{"formula": "ordered Ga0.5Al0.5P", "sg": "R3m", "case": "constrained to the InAlP2 lattice", "xc": "DFT-PBE", "mean distance to the nearest neighbour [Å]": 2.477, "mean distance from the Ga site to its 4 nearest neighbours [Å]": 2.486}
{"formula": "Cd3Zn2Se5", "sg": "R3m", "case": "+1.5% biaxial strain in the (11-20) plane, other dimensions held", "xc": "DFT (r2SCAN)", "mean distance to the nearest neighbour [Å]": 2.568, "shortest distance from Se to its first shell of neighbours [Å]": 2.471, "longest distance from Se to its first shell of neighbours [Å]": 2.681}